First-principles data

Compound	Space group	Case	Functional	Energy gap Eg from HSE06 with spin-orbit interaction [eV]	E_inv (HSE06, negative for inverted bands) [eV]
Cd4 Po1 Te3	I-42m, tetragonal	-	HSE06 with spin-orbit coupling	0.73	0.74
K1 Mo1 Pb12 S14	R-3, rhombohedral	spins: c	HSE06 with spin-orbit coupling, spins along c	0.74	0.76